DFT results

With r2SCAN, we obtain for the point defect Rh_Zn in MgZn₇Se₈ [F4̄3m, #216] (ordered alloy, Wyckoff position 4b, coordinated by 4 Se at an average distance of 2.47 Å) a distance between Rh and its nearest neighbor Se in the +2 charge state of 2.42 Å, a displacement of Rh from the lattice site in charge state +2 of 0.00 Å, a distance between Rh and its nearest neighbor Se in the +1 charge state of 2.44 Å, a displacement of Rh from the lattice site in charge state +1 of 0.05 Å, a distance between Rh and its nearest neighbor Se in the 0 charge state of 2.53 Å and a displacement of Rh from the lattice site in charge state 0 of 0.02 Å.

With r2SCAN+rVV10, we obtain for Rh on As's site in As2Se3 [C2/m] (on the 4i site with 6 Se neighbours at a mean 2.68 Å) (remark: this charge state isn't settled) a distance between Rh and its nearest neighbor Se in the -2 charge state of 2.48 Å and a displacement of Rh from the lattice site in charge state -2 of 0.22 Å.